DFT results

At the r2SCAN level, Y4Ir in No. 57 shows a QTAIM atomic charge q(Ir) of -3.17 e.

At the PBE level, LaRh4P12 in Im-3 shows an E_form of -0.67 eV per atom.